Simulation summary

r2SCAN+rVV10 gives polar orthorhombic Hf0.5Zr0.5O2 (space group 29) with cation-site La at 6.25% and compensating O vacancies on 1.56% of the O sublattice ((111) film at +3% biaxial strain, one quasi-random Hf15Zr15La2O63 cell) (remark: not checked against measurements) a mean static dielectric constant at fixed strain of 36.2, a through-thickness static dielectric constant at fixed strain of 33.4, an ε∞ (mean) of 4.83, an ε11^S (static, a = long axis) of 23.6, a clamped static relative permittivity along b of 31.3 and a static dielectric tensor component ε33 at fixed strain, with 3 along the polar axis c of 53.8.

r2SCAN on HSE06 geometries predicts that a P atom occupying a N lattice site in beta-silicon nitride (charge -1, spin 1/2, on the N site with 3 Si at a mean 1.74 Å, about C1 symmetry, nucleus: N with 3 Si at 1.70 to 1.76 Å, 1.76 Å from the atom with the most spin) (remark: this charge is never the stable one; in a test radical the isotropic part was over 25% off the all-electron value) has an a_iso(¹⁴N) of 49.5 MHz and a ¹⁴N anisotropic hyperfine constant b (A∥ = a + 2b) of 1.61 MHz.

transition-state theory on optB88-vdW//r2SCAN+rVV10 gives the reaction O-[C5H13O2Si]* + Hf(NMe2)4 → O-Hf(NMe2)3* + [C5H13O2Si]NMe2 (Hf(NMe2)4 = tetrakis(dimethylamido)hafnium) at a full inhibitor layer of trimethoxy(propyl)silane (bound by Si(nPr)(OMe)3 + H* → SiC5H13O2* + CH4O; 2.8 per nm²) on amorphous SiO2 film surface with an areal OH density of 4.1/nm² (1.45 nm² cell, gas at 10 Pa) (remark: not checked against measurements; one patch of a glass that a learned potential made; the slab has a lower form; with estimated vibrations) a log10 of the forward rate constant from the adsorbed state (s⁻¹) at 250 °C of -18.3.

r2SCAN with HSE06 band edges gives a Pd atom occupying a Zr lattice site in zirconium dioxide (Pca2_1, No. 29) (remark: less sure for a partly filled d or f shell; the host's gap may be too narrow) a charge-state transition level (3-/2-) referenced to the VBM of 3.79 eV, a charge-state transition level (3-/2-) under the CBM of 1.71 eV, a charge-state transition level (4-/3-) referenced to the VBM of 4.08 eV and a charge-state transition level (4-/3-) under the CBM of 1.42 eV.

HSE predicts that an Os atom occupying a Si lattice site in 4H-silicon carbide (on the quasi-cubic site of Si, net spin 1 μB at charge +1 and 0 μB at charge 0, in a metastable form at charge 0) has a total mass-weighted distortion ΔQ (+1/0) of 0.55 amu^½ Å and a maximum ionic displacement between the +1 and 0 charge states of 0.04 Å.

HSE06 on r2SCAN+rVV10 geometries predicts that a freestanding (001)-oriented HfO2 thin film 6 cation layers thick, cut from the ferroelectric orthorhombic Pca2_1 phase (polar axis c, with 1 × (F⁻ added on the positive face and H⁺ added on the negative face) per 26 Å² cell) (remark: not checked against measurements) has a γ_surf (mean of both faces, relative to the crystal and free HF at 0 K) of 1.19 J m-2, a formation energy relative to monoclinic P21/c bulk and gas-phase HF at 0 K of 397.9 meV per cation and a bulk energy difference ΔE, parent phase minus monoclinic (P21/c) phase of 72.4 meV per cation.

ωB97X-D3(BJ) gives gaseous ZnCp2 (name: bis(cyclopentadienyl)zinc) a stockholder (Hirshfeld) charge on Zn of 0.49 e, a least positive Hirshfeld charge on one cyclopentadienyl ligand of -0.29 e and a most positive Hirshfeld charge on one cyclopentadienyl ligand of -0.20 e.

r2SCAN+rVV10 predicts that Mo(C6H6)2 adsorbate on a hydroxylated α-Al2O3(0001) surface with a bridging OH coverage of 15.3 per nm² (coverage 0.73 per nm², intact) (remark: not checked against measurements) has an adsorption energy E_ads (negative = exothermic) of -0.85 eV.

rev-vdW-DF2 predicts that CH3C(C)CHC(C)C adsorbed on Ru(0001) has a net QTAIM charge on the adsorbate of -1.44 e, a ΔΦ upon adsorption (1 adsorbate per 1.02 nm²) of -0.50 eV and an upper end of the adsorbate's harmonic vibrational spectrum of 3012 cm-1.

optB88-vdW//r2SCAN+rVV10 gives the reaction [C4H9O3P]H* + Ru(EtCp)2 → [C4H9O3P]Ru(EtCp)* + EtCpH (Ru(EtCp)2 = bis(ethylcyclopentadienyl)ruthenium) at a full inhibitor layer of butylphosphonic acid (bound by BuPO3H2 + H* → PC4H10O3* + H2; 5.1 per nm²) on Si(100)-(2×1) with two H per dimer, one on each dimer atom (1.18 nm² cell) (remark: not checked against measurements; from a constrained structure, not a true saddle) an apparent activation energy relative to the separated reactants of 5.80 eV and a surface reaction barrier starting from the adsorbed state of 6.64 eV.

r²SCAN gives a Ga atom (bonded to 4 O; 3.63 Å from the defect) at interstitial H (charge -1; as H on metal; nearest metals Ga at 1.6 Å, Zn at 1.7 Å, Ga at 2.5 Å, Ga at 3.0 Å and In at 3.0 Å) in amorphous indium gallium zinc oxide with an atomic ratio of In:Ga:Zn = 2:3:1 (remark: such values missed their lab check; a learned potential made the glass; usually not the lowest form at this charge; includes a lasting rearrangement of the glass) a ⁷¹Ga quadrupole coupling C_Q (eQV_zz/h) of -13.3 MHz and an EFG asymmetry parameter η of 0.83.

r²SCAN predicts that C on N's site next to a vacancy of N in BN (F-43m) (charge +2, atom: C with 4 B at 1.48 to 1.64 Å, part of the defect) has a ground-state Bader charge of C of -2.45 e.

HSE06//r2SCAN+rVV10 predicts that (111)-oriented bixbyite In2O3 with 6.8 oxygen atoms per nm² of its clean surface exchanged for fluorine at 2 F per O (1.78 nm² cell) (remark: a rebuilt layer, which a real surface needn't reach) has a VBM of the upper half of the slab vs. vacuum of -8.62 eV and a vacuum-referenced CBM projected on the upper half of the slab of -5.59 eV.

rev-vdW-DF2 gives CH3C(CH)OH adsorbed on Ir(211) (remark: this method missed its lab check) a formation energy (gas-phase references: CH4, H2O, H2) of 1.64 eV.

RPBE//r2SCAN+rVV10 gives the reaction PH3(g) → PH2* + H* (dissociative adsorption) at the two atoms of one dimer (bare Si and bare Si) on clean Si(001)-2×1 with a single Ge atom at the nearest non-bonded equivalent surface site (2.36 nm² cell) (remark: not checked against measurements; the adsorbed state is at another site) an adsorption energy before reaction, E(adsorbed) − E(separated) of -0.76 eV.

rev-vdW-DF2 with HSE06 band edges predicts that a Pt atom occupying an Y lattice site in cubic yttria (Ia-3, No. 206) (on the 24d site with 6 O neighbours at a mean 2.28 Å, with the pure elements as reservoirs) (remark: not checked against measurements) has an energy of defect formation with the Fermi level at the gap centre of 9.49 eV and an energetically most favorable charge state, Fermi level halfway between VBM and CBM of -1 e.